First-principles data

crystal, space group, case, theory, result
defect chalcopyrite ZnGa2Te4, I-4, -, DFT-PBEsol, lowest optical phonon at the zone centre (negative if imaginary) 57.52 cm⁻¹
TlInClBr, P4mm, uniaxial [001] strain of -1%, DFT-PBEsol, theoretical band gap 1.6 eV